r2SCAN+rVV10 predicts that trigonal magnesium arsenide has a net magnetization of 0.0 μB/atom.